Computed values

1. amorphous SiO2 with a surface OH density of 4.1 nm⁻², C atom (in C4H13N2Si; bonded to 3 H and N; one of 4 alike) of the adsorbed product of the step O-H* + SiH(NMe2)3 → O-SiH(NMe2)2* + HNMe2, coverage = 0.69/nm2: r2SCAN on r2SCAN+rVV10 geometries (remark: one small patch, and a learned potential made the glass; the surface is metastable, as it has a lower form; the product may have lower forms) ground-state q_Bader(C) 0.37 e, atoms-in-molecules (AIM) charge on C with the core vacancy present and its charge counted -0.76 e, Bader electrons gained by the adsorbate upon core-hole creation (overestimates the charge transfer) 0.06, peak-to-peak variation of the initial-state carbon 1s shift among like atoms 0.43 eV
2. bare Ru(0001) surface, C atom (in C6H5S; bonded to H and 2 C, and to Ru of the surface; C-C 1.43 to 1.44 Å, C-surface Ru 2.55 Å; one of 2 alike) of reacted PhSH (split into C6H5S (on Ru) and H (on Ru)), coverage = 0.99/nm2: r2SCAN on r2SCAN+rVV10 geometries (remark: other products may be lower) ground-state q_Bader(C) -0.15 e, atoms-in-molecules (AIM) charge on C with the core vacancy present and its charge counted -1.22 e, Bader electrons gained by the adsorbate upon core-hole creation (overestimates the charge transfer) 0.86, peak-to-peak variation of the initial-state carbon 1s shift among like atoms 0.19 eV